lead hexafluorozirconate, (110) surface slab, thickness ≈ 9 Å, Cl substituted for the outermost F
functional: HSE03
ionization potential (IP): 8.46 eV

CoNiCuSi (F-43m), Ir substituting for Co, 1 in 8
functional: DFT (PBEsol)
lattice constant a: 5.556 Å
average bond length at the dopant site (8 nearest neighbors): 2.473 Å
change in average atomic volume: 1.593 %

Co2Cu4AgAl (Pmm2)
functional: r2SCAN meta-GGA
enthalpy of formation: 0.06 eV/atom

hexagonal CuAuO₂ (P6₃/mmc, no. 194), (101̄0) surface, 7.7 Å thick film
functional: r2SCAN meta-GGA
net spin moment: 0.00 Bohr magnetons per atom

orthorhombic GaAlS₂Se (Cmc2₁, no. 36)
functional: MACE-MPA-0+D3(BJ) (machine-learned potential)
enthalpy of formation: -0.82 eV/atom

Y2CuO4 (Cmce), (110) surface, 9.8 Å film
functional: HISS
theoretical smallest valence-to-conduction band gap at the same k-point: 1.180 eV

rhombohedral NaLa₂FeO₆ (R3̄, no. 148)
functional: mBEEF
maximum site-projected spin moment: 2.482 μB

tetragonal Zr₃In₂Al (P4/mmm, no. 123), Tl-for-Al substitution, substitution level 1/4
functional: HSE03
average DOS within approximately ±0.4 eV of the Fermi level: 0.540 states/eV per atom